DFT results

| crystal | space group | functional | result | measured |
|---|---|---|---|---|
| PbS5Sn4 | No. 166 | r²SCAN | density 5.610 g/cm³; mean distance to the nearest neighbour 2.913 Å; lattice constant a 4.131 Å; lattice constant c 50.61 Å; mean distance from the S site to its 6 nearest neighbours 2.922 Å | PbS5Sn4 (montesite): density 5.66 g/cm³ (natural, massive; species status uncertain) |
| AgLaSb | No. 109 | r²SCAN | density 7.370 g/cm³; mean distance to the nearest neighbour 2.926 Å; lattice constant a 4.517 Å; lattice constant c 16.28 Å; mean distance from the Ag site to its 3 nearest neighbours 2.662 Å | - |
| LuSi2 (lutetium disilicide) | No. 141 | GGA-PBEsol | density 7.158 g/cm³; mean distance to the nearest neighbour 2.527 Å; lattice constant a 3.787 Å; lattice constant c 14.96 Å; mean distance from the Lu site to its 12 nearest neighbours 3.012 Å | LuSi2 (phase not stated): density 7.81 g/cm³ (X-ray density) |
| Ba2H6Ru | No. 225 | r²SCAN | density 4.894 g/cm³; mean distance to the nearest neighbour 1.978 Å; lattice constant a 8.032 Å; mean distance from the Ba site to its 12 nearest neighbours 2.853 Å | - |
| ordered Cs0.5K1.5S0.5Se0.5 | No. 160 | r²SCAN | density 2.563 g/cm³; mean distance to the nearest neighbour 3.282 Å; mean distance from Cs to its 4 nearest neighbours 3.421 Å; mean distance from K to its 4 nearest neighbours 3.344 Å | - |
| Ca2Ga3Sr | No. 123 | r²SCAN | density 4.035 g/cm³; mean distance to the nearest neighbour 3.192 Å; lattice constant a 3.711 Å; lattice constant c 11.26 Å; mean distance from the Ga site to its first shell of neighbours 3.405 Å | - |
| GePW2 | No. 99 | r²SCAN | density 13.47 g/cm³; mean distance to the nearest neighbour 2.532 Å; lattice constant a 3.191 Å; lattice constant c 5.708 Å; mean distance from the Ge site to its 9 nearest neighbours 2.662 Å | - |
| Cs2SnHgI6 | R-3 | GGA-PBEsol | density 5.177 g/cm³; mean distance to the nearest neighbour 3.194 Å; lattice constant a 8.514 Å; lattice constant c 20.64 Å; mean distance from the I site to its 2 nearest neighbours 3.013 Å | - |